Computed values

crystal & space group & system & functional & result \\
\hline
Mg$_3$Cd$_3$Se$_5$Te & P3m1 & uniaxial strain ∥ [0001]: -0.8% & PBEsol & strain energy 0.279 meV atom⁻¹; uniaxial stress (tension positive) -0.392 GPa \\
HgBe$_3$S$_3$Se & R3m & - & PBEsol & heat of formation -0.73 eV atom⁻¹ \\